Simulation summary

When an In atom (bonded to 5 O at 2.02 to 2.30 Å) in a-In-Ga-O (cation ratio In:Ga = 2:1) (pristine structure from quench run 4) is calculated with LAK on r2SCAN geometries (remark: such values missed their lab check, which had only other elements; a learned potential made the glass), the QCC C_Q for In-115 is -339 MHz.

When a surface Zn atom (bonded to 3 O, and to N of the adsorbate; 1.2 Å below the adsorbate-free surface's top heavy atom; one of 2 alike) beside intact adsorbed SiMe2(NMe2)2 on hydroxylated wurtzite ZnO(0001), with 5.6 bridging OH per nm² (coverage 0.92 per nm²) is calculated with r2SCAN ΔSCF on r2SCAN+rVV10 geometries (remark: its lab check passed, but had no case like this; the slab has an unscreened polarization field; a bond of the surface opens), the Zn 2p3/2 XPS shift due to final-state effects, measured from the substrate's own peak is 0.04 eV.

When a Zn atom (bonded to 5 O; to 4 O without the defect; 3.38 Å from the defect) at an O vacancy (charge +2; the missing O was bonded to 2 Ga and 1 Zn; nearest metals Zn at 2.2 Å, Ga at 2.4 Å, Ga at 2.9 Å, Zn at 3.3 Å and Ga at 3.3 Å) in amorphous Ga-Zn oxide (Ga:Zn = 5:1) is calculated with DFT (r2SCAN) (remark: not checked against measurements; a learned potential made the glass; includes a lasting rearrangement of the glass; without the cell's charged background, about 0.2 eV higher per unit of positive charge; with the core hole its sign may differ), the initial-state Zn 1s binding energy relative to the average for zinc in the defect-free film is -0.31 eV and the initial-state zinc 1s core-electron binding energy minus that of the same atom without the defect is 0.16 eV.

We ran hybrid DFT (HSE06) on a C–La defect pair (C_{O}–La_{Al}) in alpha-Al2O3 (charge +1, spin 1/2, about C1 symmetry, nucleus: Al with 5 O at 1.83 to 1.98 Å and 1 C at 2.26 Å, 2.26 Å from the atom with the most spin) (remark: this charge is never the stable one; the isotropic part lacks core polarization) and found that its a_iso(²⁷Al) is 68.6 MHz and its axial part b of the aluminum-27 hyperfine interaction (A∥ = A_iso + 2b) is 8.15 MHz.

We ran optB88-vdW//rev-vdW-DF2 on the reaction Co(iPr-amd)2* → Co(CH3CH(CH3)NC(CH2)NCH(CH3)CH3)(iPr-amd)* + H* on Co/Si-terminated CoSi2(110) (iPr-amd: N,N'-diisopropylacetamidinate) (remark: this method puts whole depositions too far uphill) and found that its surface reaction energy ΔE, each adsorbate in its own cell is -0.14 eV.

We ran r2SCAN with semicore states on an In atom (bonded to 6 O at 2.02 to 2.43 Å) in amorphous In-Ga oxide (In:Ga = 1:2) (defect-free, quenched sample 3) (remark: such values missed their lab check, which had only other elements; a learned potential made the glass) and found that its QCC C_Q for In-115 is -244 MHz.

When an O atom (bonded to 3 In; 3.52 Å from the defect) at interstitial H (charge -1; as a hydroxyl; nearest metals Zn at 2.5 Å, In at 2.6 Å, In at 2.8 Å, Zn at 2.8 Å and In at 3.5 Å) in a-In-Zn-O (cation ratio In:Zn = 1:1) is calculated with DFT (r2SCAN) (remark: not checked against measurements; a learned potential made the glass; it may ionize in a larger cell; metals trap two of the electrons, and in HSE06 such forms are almost never as stable as charge +1; includes a lasting rearrangement of the glass; without the cell's charged background, about 0.2 eV higher per unit of positive charge; with the core hole its sign may differ), the initial-state O 1s binding energy relative to the average for oxygen in the defect-free film is 0.09 eV and the initial-state oxygen 1s core-electron binding energy minus that of the same atom without the defect is 0.11 eV.

When RhCl(CO)2 adsorbed on Rh(211) with a precoverage of 7.5 NH nm⁻² (surface cell area 1.07 nm²) is calculated with rev-vdW-DF2 (remark: the layer rearranges into a higher form than its reference, and a lower one may exist; an adsorbed state may be short-lived), the net Bader charge of the adsorbate is -0.76 e, the ΔΦ (after minus before adsorption) is 0.93 eV and the highest adsorbate normal-mode frequency (harmonic approximation) is 1777 1/cm.

When polar Pca2₁ Hf0.5Zr0.5O2 containing Sr on 3.12% of cation sites together with compensating O-site vacancies on 1.56% of O sites ((111) thin film, in-plane biaxial strain -1%, one Zr16Hf15SrO63 quasirandom supercell, homogeneous ferroelectric switching along the Pbcm path in which O²⁻ penetrates the cation planes) is calculated with DFT (PBEsol) (remark: the same calculation in r2SCAN+rVV10 missed its lab check; real films switch at far lower fields), the forward-switching intrinsic Ec, from the steepest gradient of the energy–polarization path is 17.8 MV/cm and the theoretical intrinsic coercivity from the steepest slope of the polarization-reversal path, backward is 17.1 MV/cm.

When the removal of one surface atom as H2O(g) on restructured α-cristobalite-phase SiO2(101) with NH2 present, after adsorbing 0.6 HCl per square nanometre (1.63 nm² surface cell) is calculated with r2SCAN+rVV10 (remark: not checked against measurements; an upper bound; the surface is metastable, as it has a lower form), the removal energy at the easiest site found, with any ligands taken from the surface is 4.48 eV.

When h-AlN (layers fixed flat) with 16.7% Y on the cation sublattice in fully substituted c-axis columns (fully relaxed Al40Y8N48 supercell) is calculated with DFT (PBEsol) (remark: not checked against measurements), the energy relative to the wurtzite phase is 252.4 meV per formula unit.

When an In atom (bonded to 7 O; 3.67 Å from the defect) at an O vacancy with one H 3.0 Å away (charge -1; as H on metal; the missing O was bonded to 1 In, 1 Ga and 1 Zn; the metals nearest to the vacant site are Zn at 1.6 Å, In at 2.0 Å, Ga at 2.5 Å, Zn at 3.1 Å and Zn at 3.5 Å) in amorphous InGaZnO4 (cooled at 270 K/ps) is calculated with DFT (r2SCAN) (remark: such values missed their lab check, which had only other elements; a learned potential made the glass; it may ionize in a larger cell; metals trap two of the electrons, and in HSE06 such forms are almost never as stable as charge +1; includes a lasting rearrangement of the glass; the sign means little, as η is near 1), the QCC C_Q for In-115 is 104 MHz and the quadrupolar asymmetry parameter ηQ is 0.96.

We ran hybrid DFT (HSE06) on a Li-on-Ge substitution in alpha-quartz GeO2 (remark: a charge may not be stable; the host's gap may be too narrow) and found that its ε(+1/0) − Ev is 2.53 eV, its Ec − ε(+1/0) is 3.05 eV, its ε(0/-1) − Ev is 2.64 eV and its Ec − ε(0/-1) is 2.95 eV.

When the second transition state in the aqueous cleavage of the Zn-O bond of Zn(OH)(H2O)2-OGa(OH)2(H2O) (a cluster model of an oxide of In, Ga, Zn or Sn, such as IGZO or ITO) by HF (3 further explicit waters, etchant at 1 mol/L, a path on which the metal first binds the new group; at this point: Zn-O breaks) is calculated with B3LYP-D4/C-PCM, the unsigned wavenumber of the imaginary mode is 82 1/cm.

When an ordered monolayer of the phosphonic acid C11H25O3P (R-PO(OH)2 → RPO3H* + ½ H2, R = undecyl) on bare Al(111) substrate (grafting density 3.63 molecules/nm², 1 per simulation cell) is calculated with r2SCAN+rVV10 on rev-vdW-DF2 geometries (remark: this kind of calculation missed its lab check; such changes were mostly too negative; a thicker slab binds a little more weakly), the work function shift relative to the uncoated surface is -1.66 eV.

We ran PBEsol on HSE06 geometries on an Al–Mg defect pair (Al_{Si}–Mg_{Si}) in β-Si3N4 (charge 0, spin 1/2, about C1 symmetry, nucleus: Al with 4 N at 1.79 to 1.96 Å, part of the defect, 4.65 Å from the atom with the most spin) (remark: the isotropic part lacks core polarization) and found that its a_iso(²⁷Al) is -1.54 MHz and its axial part b of the aluminum-27 hyperfine interaction (A∥ = A_iso + 2b) is 0.10 MHz.